Simulation summary

Task: estimate the GLLB-SC result for strontium calcium fluoride (SrCa2F6) [No. 162].
Answer: computed E_gap 12.8 eV

Task: estimate the DD-RSH-CAM result for TiSi3C4 [No. 115].
Answer: computed E_gap 1.9 eV

Task: estimate the PBEsol result for potassium beryllium nitride (KBeN) [No. 64].
Answer: computed E_gap 1.5 eV

Task: estimate the PBEsol result for MgHgSn2As2P2 [No. 5].
Answer: computed E_gap 0.2 eV

Q: What does r2SCAN give for MgZnSSe [No. 115] ((001) plane strained biaxially by +3%)?
A: The computed E_gap is 2.5 eV.

Q: What does DD-RSH-CAM give for Rb3K3OTe2 [No. 42]?
A: The computed E_gap is 2.9 eV.

Task: estimate the M06 result for Ir4Sb4Se3S [No. 146] (at the lattice parameters of Ir4Bi4Se3S).
Answer: computed E_gap 2.8 eV

Task: estimate the HSE06 result for intermetallic PtAuSn4 [No. 123].
Answer: computed E_gap 0.0 eV

Task: estimate the HSE06 result for intermetallic WRu3Al2 [No. 123] ((100) plane strained biaxially by +2%).
Answer: computed E_gap 0.0 eV

Q: What does r2SCAN-L give for Cu3Au2Sn [C2/m] (-3% biaxial strain in the (010) plane)?
A: The computed E_gap is 0.0 eV.

Experiment gives unstrained WS2 (3R, R3m) an optical gap of 2.07 eV.
Task: estimate the HSE06+D3(BJ) result for 3R-WS2 ([1-100]–[11-20] shear strain: +4.5%).
Answer: computed E_gap 1.6 eV

Task: estimate the rev-vdW-DF2 result for rubidium cadmium thallium chloride (RbCdTlCl6) [No. 149].
Answer: computed E_gap 2.2 eV

Task: estimate the HSE12s+SOC result for Ta2Nb2CN [No. 156].
Answer: computed E_gap 0.0 eV

As measured, YTl3 (Pm-3m) has a band gap of 0 eV (L1_2, a metal, no gap).
Q: What does HSE06 give for AuCu3-type YTl3 [No. 221]?
A: The computed E_gap is 0.0 eV.

Q: What does HSE06 give for indium gallium aluminum phosphide (In2GaAl3P6) [No. 115]?
A: The computed E_gap is 2.3 eV.

Task: estimate the rMGGAC result for beryllium cadmium mercury sulfide (BeCdHgS3) [No. 156].
Answer: computed E_gap 1.9 eV

Task: estimate the HSEsol result for barium strontium nickel silicide (BaSr3Ni4Si4) [No. 107] ((100) plane strained biaxially by +1.5%).
Answer: computed E_gap 0.0 eV

Q: What does HSE06 give for strontium calcium oxide (SrCa5O6) [No. 12] ((001) plane strained biaxially by -1.5%)?
A: The computed E_gap is 5.2 eV.

Q: What does rMGGAC give for Na2LiPSe4 [I-4]?
A: The computed E_gap is 2.2 eV.

Q: What does PBEsol+DMFT give for Y2RuNiZn [Imm2] (-1% biaxial strain in the (001) plane)?
A: The computed E_gap is 0.0 eV.

Task: estimate the r2SCAN+rVV10 result for L12 TiPd3 [No. 221].
Answer: computed E_gap 0.0 eV

Q: What does HSE06 give for intermetallic FeIn [No. 191]?
A: The computed E_gap is 0.0 eV.

Q: What does r2SCAN give for intermetallic BaCuZnIn [No. 160] (at the lattice parameters of BaPtZnIn)?
A: The computed E_gap is 0.0 eV.

Task: estimate the vdW-DF3-opt1 result for K2NbSbO6 [No. 225].
Answer: computed E_gap 2.3 eV

Task: estimate the HSE06+D3(BJ) result for IrTeCl [No. 156].
Answer: computed E_gap 2.0 eV

Task: estimate the r2SCAN0 result for Mg3CoMn6O16 [P3m1] (remark: not the ground state; doubtful: the k-points may have missed a band edge, or a crossing of bands).
Answer: computed E_gap 3.9 eV

Task: estimate the HSE06 result for Y4NS3 [No. 65].
Answer: computed E_gap 0.0 eV

Task: estimate the HSE06 result for intermetallic TiNbGa2 [No. 123].
Answer: computed E_gap 0.0 eV

Q: What does HSE06 give for sodium indium tin fluoride (NaInSnF6) [No. 149]?
A: The computed E_gap is 4.4 eV.

Q: What does revTPSS give for Zn3S2Se [P-4m2]?
A: The computed E_gap is 1.9 eV.

Task: estimate the PBEsol result for strontium calcium tin telluride (Sr2CaSnTe4) [No. 10].
Answer: computed E_gap 1.6 eV

Task: estimate the HISS result for CdAl4P4Te [No. 160] ([11-20] axis strained by +2%, remaining dimensions unchanged).
Answer: computed E_gap 1.1 eV